[ωB97M-V/SMD//B3LYP-D4] fifth transition state in the aqueous cleavage of the Si-N bond of Si(NH2)F2-NHSiH3 (a cluster model of silicon nitride) by HF with H3PO4, 3 further explicit waters, etchant at 1 mol/L, its parts already together, associative path; at this point: Si-O forms: Si–N(leaving group) Wiberg bond index = 0.54, IAO charge on the central Si atom = 2.00 e, IAO partial charge of the leaving nitrogen atom = -0.95 e, bond order (Wiberg) of the nascent Si–O bond = 0.05
[ωB97M-V/SMD//B3LYP-D4] the fifth transition state in the aqueous cleavage of the Si-N bond of Si(NH2)(OH)2-NHSiH3 (a cluster model of silicon nitride) by water (helped by NH3), 3 further explicit waters, etchant at 1 mol/L, associative path; at this point: Si-N breaks: Si–N(leaving group) Wiberg bond index = 0.23, IAO charge on the central Si atom = 1.82 e, IAO partial charge of the leaving nitrogen atom = -0.96 e
[ωB97M-V/SMD//B3LYP-D4] Int-1 of aqueous hydrolysis of Si–N in the SiCN model cluster Si(CH3)(OH)2–NHSiH3, with NH3 as helper, 3 further explicit waters, etchant at 1 mol/L, associative path; at this point: adduct: Si–N(leaving group) Wiberg bond index = 0.70, IAO charge on the central Si atom = 1.72 e, IAO partial charge of the leaving nitrogen atom = -1.16 e
[ωB97M-V/SMD//B3LYP-D4] the intermediate in the aqueous cleavage of the Si-N bond of Si(NH2)2(OH)-NHSiH3 (a cluster model of silicon nitride) by OH⁻, 2 further explicit waters, etchant at 1 mol/L, associative path; at this point: adduct: Si–N(leaving group) Wiberg bond index = 0.69, IAO charge on the central Si atom = 1.74 e, IAO partial charge of the leaving nitrogen atom = -1.19 e
[ωB97M-V/SMD//B3LYP-D4] second intermediate in the aqueous cleavage of the Si-N bond of Si(OSiH3)(NH2)2-NHSiH3 (a cluster model of silicon oxynitride) by HF with H3PO4, 3 further explicit waters, etchant at 1 mol/L, its parts already together, associative path; at this point: adduct: Si–N(leaving group) Wiberg bond index = 0.83, IAO charge on the central Si atom = 1.83 e, IAO partial charge of the leaving nitrogen atom = -1.17 e, Wiberg bond index of the newly formed Si–F bond = 0.49
[ωB97M-V/SMD//B3LYP-D4] third transition structure of water cleaving the Si-N bond of Si(CH3)(NH2)2-NHSiH3 (SiCN cluster model) with help from NH3 in aqueous solution, 3 further explicit waters, etchant at 1 mol/L, associative path; at this point: H transfer: Si–N(leaving group) Wiberg bond index = 0.51, IAO charge on the central Si atom = 1.67 e, IAO partial charge of the leaving nitrogen atom = -1.02 e
[ωB97M-V/SMD//B3LYP-D4] first intermediate in the aqueous cleavage of the Si-N bond of Si(NHSiH3)2(NH2)-NHSiH3 (a cluster model of silicon nitride) by HF2⁻ with NH4⁺, 3 further explicit waters, etchant at 1 mol/L, its parts already together, associative path; at this point: adduct: Si–N(leaving group) Wiberg bond index = 0.75, IAO charge on the central Si atom = 1.74 e, IAO partial charge of the leaving nitrogen atom = -1.18 e, Wiberg bond index of the newly formed Si–F bond = 0.43
[ωB97M-V/SMD//B3LYP-D4] second transition-state structure of Si-N bond rupture in aqueous Si(NH2)F2-N(SiH3)2 (Si₃N₄ cluster) by OH⁻ plus N(CH3)4⁺, 3 further explicit waters, etchant at 1 mol/L, its parts already together, associative path; at this point: Si-O forms and 2 H transfers: Si–N(leaving group) Wiberg bond index = 0.70, IAO charge on the central Si atom = 1.87 e, IAO partial charge of the leaving nitrogen atom = -1.31 e, bond order (Wiberg) of the nascent Si–O bond = 0.07
[ωB97M-V/SMD//B3LYP-D4] the second intermediate in the aqueous cleavage of the Si-N bond of Si(NH2)2(OH)-NHSiH3 (a cluster model of silicon nitride) by acid hydrolysis with H3O⁺, 4 further explicit waters, etchant at 1 mol/L, associative path; at this point: adduct: Si–N(leaving group) Wiberg bond index = 0.76, IAO charge on the central Si atom = 1.76 e, IAO partial charge of the leaving nitrogen atom = -1.18 e
[ωB97M-V/SMD//B3LYP-D4] intermediate in the aqueous cleavage of the Si-N bond of Si(OH)-NH at a corner of the cage Si4(NH)6, whose other corners bear H (a cluster model of silicon nitride) by F⁻, 3 further explicit waters, etchant at 1 mol/L, associative path; at this point: adduct: Si–N(leaving group) Wiberg bond index = 0.57, IAO charge on the central Si atom = 1.76 e, IAO partial charge of the leaving nitrogen atom = -1.16 e, Wiberg bond index of the newly formed Si–F bond = 0.40
[ωB97M-V/SMD//B3LYP-D4] second transition state in the aqueous cleavage of the Si-N bond of SiF3-N(SiH3)2 (a cluster model of silicon nitride) by H2O2 (keeping its O-O bond), 3 further explicit waters, etchant at 1 mol/L, associative path; at this point: H transfer: Si–N(leaving group) Wiberg bond index = 0.77, IAO charge on the central Si atom = 1.99 e, IAO partial charge of the leaving nitrogen atom = -1.33 e
[ωB97M-V/SMD//B3LYP-D4] the first transition state in the aqueous cleavage of the Si-N bond of SiF3-NHSiF3 (a cluster model of silicon nitride) by OH⁻, 3 further explicit waters, etchant at 1 mol/L, associative path; at this point: Si-O forms and 2 H transfers: Si–N(leaving group) Wiberg bond index = 0.83, IAO charge on the central Si atom = 1.97 e, IAO partial charge of the leaving nitrogen atom = -1.35 e, bond order (Wiberg) of the nascent Si–O bond = 0.40